Computed values

cubic GaP(110) deposited on cubic K2Se(110) by r²SCAN+rVV10 -> work of separation 0.652 J/m², shortest distance across 2.47 Å, interface dipole 2.52 eV
tetragonal SnO2(100)/rhombohedral TeO3(10-11) junction by r²SCAN+rVV10 with HSE06 band edges -> valence offset (film less substrate) 0.135 eV, conduction offset (film less substrate) -0.159 eV